According to PET-MAD-S 1.6+D3(BJ) (machine-learned potential), cubic cesium trichlorostannate (No. 221) has a bulk modulus of 26 GPa.
At the rev-vdW-DF2 level, MoSTe (R3m) shows a volume of 21.6 Å³ per atom.
At the GGA-PBEsol level, Pb2SSe (P4/mmm) shows a bulk modulus of 57 GPa.
At the GGA-PBEsol level, AgGaSTe (No. 160) shows a density of 5.484 g/cm³, a mean distance to the nearest neighbour of 2.388 Å, a lattice constant a of 4.188 Å and a mean distance from the Ag site to its 3 nearest neighbours of 2.470 Å.
According to MACE-MPA-0 (machine-learned potential), Nb3Zr2N5 (No. 166) has a bulk modulus of 294 GPa.
At the LDA level, GaBC (No. 187) (remark: doubtful: it relaxed to a cell whose proportions differ from the given one's by over 8%) shows a density of states within about 0.2 eV of the Fermi level of 0.215 states/eV per atom and a mean Fermi velocity of 9.123 10⁵ m/s.
According to MACE-MPA-0 (machine-learned potential), rhenium(VI) oxide (ReO3) (No. 182) (remark: without LO-TO splitting) has a top optical phonon of 817 cm⁻¹.
At the MACE-MPA-0 (machine-learned potential) level, ordered Mg0.25Cd0.25Zn0.5O (No. 25) shows a volume of 13.3 Å³ per atom.
At the MACE-MPA-0 (machine-learned potential) level, Ru2Ni5Ge2Si2 (No. 156) shows a shear modulus (Hill average) of 39.16 GPa, a Young's modulus (Hill average) of 109.0 GPa, an elastic constant C11 of 274.5 GPa, an elastic constant C12 of 179.6 GPa, an elastic constant C13 of 103.8 GPa and an elastic constant C33 of 220.5 GPa.
At the r²SCAN level, Cd4Zn2SSe5 (No. 156) (-1.5% biaxial (0001) strain at constant perpendicular cell length) shows a hole mass (harmonic mean over directions) of 0.360 m_e, an energy relative to the unstrained cell of 5.446 meV/atom and a mean in-plane stress, positive in tension of -2.017 GPa.
According to GGA-PBEsol, Ta3Ti2V2C7 (No. 166) (biaxially strained by +0.75% in the (11-20) plane) has a lattice constant c of 52.46 Å, a density of 9.633 g/cm³, a mean distance to the nearest neighbour of 2.149 Å, a shortest distance from C to its first shell of neighbours of 2.106 Å, a longest distance from C to its first shell of neighbours of 2.207 Å and a strain normal to the (11-20) plane of -0.415 %.
At the SevenNet-l3i5 (machine-learned potential) level, SnCSi6 (No. 111) (under uniaxial strain of +1.5% in the [001] direction) shows a volume of 19.1 Å³ per atom.